Q: What does rev-vdW-DF2 give for a vacancy of W in free-standing monolayer WS2 (2H) under 2% biaxial compression (remark: not checked against measurements)?
A: The defect formation energy in the neutral charge state, with the W chemical potential set by bcc W is 6.57 eV, the formation energy in charge state 0 with the chemical potentials at the W-rich limit is 6.57 eV and the formation energy in charge state 0 with the chemical potentials at the S-rich limit is 4.12 eV.